Simulation summary

We ran DFT (r2SCAN) on Mn₂Fe₂IrPtAl₂ (space group #115) and found that its interband ε2 (0.5 eV) is 45, its interband ε2 (0.75 eV) is 40, its interband ε2 (1 eV) is 27, its interband ε2 (1.25 eV) is 26, its interband ε2 (1.5 eV) is 30 and its interband ε2 (2 eV) is 25.
When CaMgAg2Ga2 (space group P-3m1) is calculated with DFT (r2SCAN), the quadrupole coupling size (Ga) is 31.1 MHz and the highest NQR line (Ga) is 15.6 MHz.
When tetragonal magnesium cobalt hydride is calculated with r2SCAN shifted to the HSE06 gap, the refractive index at long wavelengths is 2.48, the electronic permittivity is 6.16, the refractive index at 589 nm is 2.76, the birefringence at long wavelengths is 0.326, the birefringence at 589 nm is 0.572 and the onset of direct absorption at 1 per μm is 2.58 eV.
When Ba₂RuOF₆ (space group #9) is calculated with DFT (r2SCAN), the distance to the next valence band is 0.00 eV.